DFT results

Formula & Case & Theory & Remark & Result \\
\hline
OH-terminated α-Al$_2$O$_3$(0001) with 15.3 bridging OH nm⁻² & band of the umbrella of CH3 bonded to Si (2 modes per cell) at the reacting site after the step O-H* + O-SiMe2(NMe2)* → (O)2SiMe2* + HNMe2 (earlier: SiMe2(NMe2)2 binds at O-H and loses NMe2 as HNMe2), lateral cell size 1.4 nm² & r2SCAN+rVV10 & such values missed their lab check in r2SCAN+rVV10; the product may have lower forms & lowest harmonic normal-mode frequency within the band 1259 cm-1; ω$_{harm}$ (highest mode of the band) 1265 cm-1; ω$_{harm}$ for an E-field along the surface normal 1265 cm-1; infrared absorption wavenumber (harmonic approx., in-plane field) 1259 cm-1 \\
SiO$_2$(101) (α-cristobalite, 4.9 single silanols/nm²) & band of the scissor of CH2 bonded to C and Ru (mixed with the C-C stretch of CH2 bonded to C and Ru; antisymmetric deformation of CH3 bonded to C; 2 modes per cell) at the reacting site after the step O-H* + Ru(EtCp)(dmpd) → O-Ru(dmpd)* + EtCpH (dmpd = 2,4-dimethylpentadienyl), lateral cell size 1.6 nm² & r2SCAN+rVV10 & such values missed their lab check in r2SCAN+rVV10; the product may have lower forms & lowest harmonic normal-mode frequency within the band 1490 cm-1; ω$_{harm}$ (highest mode of the band) 1515 cm-1 \\
clean (110) surface of molybdenum & band of the bend of CH bonded to two C and Ru (mixed with the C-C stretch of CH bonded to two C and Ru; the highest in wavenumber of 6 such; 2 modes per cell) at the reacting site after the step RuCp2 → Ru(C5H5)* + C5H5*, lateral cell size 1.1 nm² & r2SCAN+rVV10 & such values missed their lab check in r2SCAN+rVV10; the product may have lower forms & lowest harmonic normal-mode frequency within the band 1442 cm-1; ω$_{harm}$ (highest mode of the band) 1448 cm-1 \\
β-Si3N4(0001) with 6.0 NH2 and 6.0 NH per nm² & band of the Si-N stretch of NH2 bonded to Si (3 modes per cell) at the reacting site before the step N-H* + Hf(OMe)4 → N-Hf(OMe)3* + MeOH, 1.5 nm² cell & r2SCAN+rVV10 & such values missed their lab check in r2SCAN+rVV10 & lowest harmonic normal-mode frequency within the band 825 cm-1; ω$_{harm}$ (highest mode of the band) 842 cm-1; ω$_{harm}$ for an E-field along the surface normal 842 cm-1; infrared absorption wavenumber (harmonic approx., in-plane field) 833 cm-1 \\